{"formula": "InGaZnO4 (amorphous, low density, 5.24 g/cm³)", "case": "Ga atom (bonded to 4 O; 2.99 Å from the defect) at interstitial H (charge -1; as H on metal; nearest metals Ga at 1.6 Å, Zn at 1.8 Å, Ga at 3.0 Å, Zn at 3.2 Å and Ga at 3.3 Å)", "xc": "LAK on r2SCAN geometries", "remark": "such values missed their lab check; a learned potential made the glass; usually not the lowest form at this charge", "C_Q(⁷¹Ga) [MHz]": 19.3}